{"formula": "Al2TiV3O8", "sg": "R-3m", "case": "neutral O vacancy", "xc": "r2SCAN meta-GGA", "vacancy-induced change in total magnetic moment [μ_B]": 0.84}
{"formula": "ThCu2RaS4", "sg": "Cm, No. 8", "xc": "r2SCAN meta-GGA", "formation energy per atom [eV/atom]": -1.55}
{"formula": "Ca5Si4B30", "sg": "Pmma, No. 51", "xc": "r2SCAN meta-GGA", "computed E_gap [eV]": 0.00}
{"formula": "W3TiKSi8N16", "sg": "P-6m2, No. 187", "xc": "r2SCAN+rVV10", "shear modulus [GPa]": 58, "elastic modulus [GPa]": 148}
{"formula": "V5NbTl2O16", "sg": "P21/m, No. 11", "xc": "r2SCAN meta-GGA", "net magnetic moment μ [μ_B/atom]": 0.00}
{"formula": "Pb2BiVO6", "sg": "Cmc21", "xc": "r2SCAN meta-GGA", "computed smallest direct gap [eV]": 3.22}
{"formula": "Ni6TiSi", "sg": "P4/mmm, No. 123", "xc": "r2SCAN meta-GGA", "net magnetic moment μ [μ_B/atom]": 0.00}
{"formula": "Al2GaInSb4", "sg": "I-4, No. 82", "xc": "r2SCAN meta-GGA", "net magnetic moment μ [μ_B/atom]": 0.00}
{"formula": "GaNi2Mg", "sg": "Fm-3m, No. 225", "case": "(110) surface, spin-unpolarized", "xc": "r2SCAN meta-GGA", "work function φ [eV]": 4.30}
{"formula": "rhombohedral Y2Fe17", "sg": "R-3m", "xc": "r2SCAN meta-GGA", "minimum site-exchange energy of two unlike atoms [eV]": 2.42}
{"formula": "1T-TiSe2", "sg": "P-3m1", "xc": "r2SCAN+rVV10", "net magnetic moment μ [μ_B/atom]": 0.00}
{"formula": "Ir3La13O24", "sg": "R-3, No. 148", "case": "(11-20) surface", "xc": "r2SCAN meta-GGA", "surface energy σ [J m⁻²]": 1.05}
{"formula": "HfMgLa2O6", "sg": "P21/c, No. 14", "case": "(010) surface, against: GaAs", "xc": "band alignment (HSE06, as a correction to r2SCAN)", "remark": "about 1.1 eV more on a face of like energy", "HSE06 CBO vs. GaAs [eV]": 3.12}
{"formula": "Ba2SrFe2O6", "sg": "I4/mmm", "xc": "r2SCAN+U", "V/N [Å³/atom]": 14.9}
{"formula": "SnGe6As", "sg": "P-3m1", "xc": "r2SCAN+rVV10", "V/N [Å³/atom]": 23.8}
{"formula": "copper difluoride", "sg": "Pnnm, No. 58", "xc": "HSE06 hybrid DFT", "computed smallest direct gap [eV]": 4.52}
{"formula": "Fe7Mn2Si3", "sg": "P-1, No. 2", "case": "(001) surface", "xc": "r2SCAN meta-GGA", "surface energy σ [J m⁻²]": 1.82}
{"formula": "Ti3Cu2La2O10", "sg": "Cmce, No. 64", "xc": "HSE06 hybrid DFT", "formation energy per atom [eV/atom]": -2.89}
{"formula": "VBO4", "sg": "P21/c, No. 14", "xc": "r2SCAN meta-GGA", "formation energy per atom [eV/atom]": -2.48}
{"formula": "HgTa4Te2", "sg": "I4/mmm, No. 139", "xc": "r2SCAN meta-GGA", "formation energy per atom [eV/atom]": -0.18}
{"formula": "Sc2NH2", "sg": "R-3m, No. 166", "xc": "vdW-DF-cx", "formation energy per atom [eV/atom]": -1.13}
{"formula": "Pb3Pd5", "sg": "Pmmn, No. 59", "case": "(101) surface", "xc": "r2SCAN meta-GGA", "work function φ [eV]": 4.25}
{"formula": "ErTlTe2", "sg": "R-3m, No. 166", "xc": "r2SCAN+rVV10", "shear modulus [GPa]": 23, "elastic modulus [GPa]": 57}
{"formula": "MgBeS2", "sg": "Pna21", "xc": "HSE06 hybrid DFT", "computed E_gap [eV]": 5.14}